Computed values

Task: estimate the DFT-PBE result for a freestanding sheet of CdGeI$_{6}$ (both in-plane lattice constants changed by -0.8%).
Answer: energy relative to the unstrained cell 0.837 meV/atom and mean in-plane stress, positive in tension -0.147 N/m